DFT results

compound	symmetry	system	functional	remark	result
orthorhombic Y$_2$ZnS$_4$	Pnma	-	DFT-r2SCAN	-	E_above_hull 17 meV/atom; cohesive energy of the solid 5.06 eV per atom; crystallographic density D$_x$ 3.67 g/cm³
orthorhombic Rb$_4$Mg$_3$H$_{10}$	Cmce	Co$_\text{Mg}$, 4a site at (0, 0, 0)	r2SCAN with HSE06 band edges	further charges may be stable	zero-phonon line for hole capture in charge state 0 3.25 eV; d$_{FC}$ (hole capture, initial charge state 0) 1.07 eV; average phonon energy for hole capture in charge state 0 144 meV; classical hole capture barrier from the configuration coordinate diagram (initial charge 0) 1.12 eV; vertical emission energy for radiative hole capture by the 0 state 2.19 eV; full width at half maximum of the emission band at room temperature for hole capture at charge 0 0.93 eV